Task: estimate the MS1 result for Cu8Ge in I4/mmm, no. 139.
Answer: calculated E_g 0.00 eV

Q: What does PBEsol give for Pb2NiF6 in P-3m1?
A: The bulk modulus B is 80 GPa.